Calculated properties

Formula  Space group  Case  Functional  Remark  Result
orthorhombic MnFe₆Al₅(010)  Cmmm  6.0 Å slab  PBEsol  -  density of states N(E) averaged over approximately E_F ± 0.2 eV 1.182 states/eV per atom; spin polarization ratio near the Fermi energy -45.72 %; largest local magnetic moment (spin contribution) 1.849 μB
orthorhombic ScTe₂  Immm  -  PBEsol  -  lattice parameter a 3.889 Å; b-axis length 5.919 Å; c-axis length 13.52 Å; ρ 6.408 g cm⁻³; mean nearest-neighbor separation 2.901 Å; minimum atomic pair distance r_min 2.876 Å
tetragonal Fe₄CoSi(101)  P4/mmm  10.6 Å slab  PBEsol  -  net magnetization 1.73 Bohr magnetons per atom
Pd2P  Cmc21  -  MACE-MPA-0 (machine-learned potential)  doubtful: it relaxed to a cell whose proportions differ from the given one's by over 8%  bulk elastic modulus 139 GPa
rhombohedral Rb₂K₂HgP₂  R3̄m  Sb_P, 1/8 substitution  r²SCAN+D3(BJ)  -  ΔE_sub -0.15 eV
monoclinic Ga₄Al₂P₃As₃  Pm  Se_P (site 1 of 3), 1/6 substitution  PBEsol  -  ΔE_sub 0.52 eV
tetragonal WCu₄Al₃  P4/mmm  -  PET-OMat-S (machine-learned potential)  doubtful: it relaxed to a cell whose proportions differ from the given one's by over 8%  E_form -0.05 eV atom⁻¹
hexagonal VNbCSn  P6̄m2  Vac_V (q = 0), supercell of 32 atoms  r2SCAN  -  density of states N(E) averaged over approximately E_F ± 0.4 eV 0.596 states/eV per atom
monoclinic SrFeO₂Cl  C2/m  -  r2SCAN  not the ground state  largest local magnetic moment (spin contribution) 3.922 μB
tetragonal Cu₂PdGeSe₄  I4̄2m  P_Se, 1/16 substitution  r2SCAN  -  ΔE_sub 0.38 eV
tetragonal TaTi₄C₅  I4/m  -  r²SCAN+SOC  -  density of states N(E) averaged over approximately E_F ± 0.4 eV 0.200 states/eV per atom
monoclinic In₃Ga₂Al₂Sb₇  Cm  Ga_Sb (q = 0) (site 4 of 7), supercell of 42 atoms  r2SCAN  -  mean radial shift ⟨Δr⟩ of the defect's first neighbours (negative if inward) -0.184 Å; maximum host-atom displacement Δr_max 0.282 Å
Si2GeSn  I212121  neutral Si-on-Sn antisite, 32-atom cell, from the pure elements  r2SCAN  -  formation energy -0.18 eV
fluorite-type platinum dialuminide  -  Ag_Pt, 1/8 substitution  LDA  -  density of states N(E) averaged over approximately E_F ± 0.4 eV 0.382 states/eV per atom
rhombohedral Ag₄Al₃  R3  -  WC  -  density of states N(E) averaged over approximately E_F ± 0.4 eV 0.310 states/eV per atom
tetragonal TiAgZnIn  P4mm  -  PET-MAD-S 1.6 (machine-learned potential)  -  Hill-averaged shear modulus G_H 35.01 GPa; isotropic Young's modulus in the Voigt–Reuss–Hill (VRH) scheme 92.86 GPa; elastic stiffness constant C11 128.7 GPa; elastic stiffness constant C12 58.60 GPa; elastic stiffness constant C13 78.95 GPa; elastic stiffness constant C33 110.3 GPa
Sr₆Sb₃O₂  -  (101) film, ~15 Å thick, indexed on the ordered crystal's axes, outermost O replaced by S  HSE06  -  work function φ 3.63 eV
tetragonal PtAgCu₂  P4/mmm  Pd_Ag, 1/8 substitution  HSE06  -  density of states N(E) averaged over approximately E_F ± 0.4 eV 0.260 states/eV per atom
rhombohedral Sn₃GeSi₂N₈  R3m  Sn_Si (q = 0) (4-fold site), supercell of 28 atoms  r2SCAN  -  mean radial shift ⟨Δr⟩ of the defect's first neighbours (negative if inward) 0.182 Å; maximum host-atom displacement Δr_max 0.214 Å
ZrTiCu  P4/nmm  -  HSE06  -  density of states N(E) averaged over approximately E_F ± 0.4 eV 0.505 states/eV per atom
ZrTiPdIn  P4mm  (110) surface, 8.5 Å film  HSEsol  doubtful: it includes the strain energy of another functional's geometry  surface energy σ 1.56 J/m2
hexagonal Pd₂Bi(101̄0)  P6̄2m  20.0 Å slab  PBEsol  -  work function φ 4.48 eV
LuCd  -  (110) film, about 13 Å thick, with Pd for the outermost Cd  PBEsol  -  mean nearest-neighbor separation 2.943 Å; height difference Δz between the highest and lowest atoms 10.06 Å; distance from a substituent to the closest unsubstituted atom of the slab 2.718 Å
monoclinic NiAg₂CuO₄  P2/m  Mg_Ni, 1/4 substitution  PBEsol+DMFT  -  largest persistent d-electron local moment in the paramagnet 0.737 μB; largest unscreened (instantaneous) d-shell local moment 1.249 μB